crystal, symmetry, theory, bulk modulus B_0 [GPa]
LiMgVO4, Cmcm, r2SCAN, 104